Calculated properties

[DFT-r2SCAN] amorphous InGaZnO4 of low density (5.53 g/cm³), O atom (bonded to 1 In, 1 Ga and 1 Zn; 3.10 Å from the defect) at an O vacancy (charge 0; the missing O was bonded to 2 In and 2 Ga; nearest metals Ga at 1.7 Å, In at 1.8 Å, In at 2.4 Å, Ga at 2.5 Å and In at 3.3 Å) (remark: such values missed their lab check; a learned potential made the glass): ¹⁷O C_Q = -4.87 MHz, EFG tensor asymmetry = 0.88